Simulation summary

| crystal | symmetry | system | method | ΔE relative to the P$\bar{4}$m2 ordered structure (100% unlike pairs) [meV/atom] |
|---|---|---|---|---|
| Ca2MgPbGe2 | P-4m2 | P-4m2 order with 33% unlike pairs | MACE-MPA-0 (machine-learned potential) | 124.4 |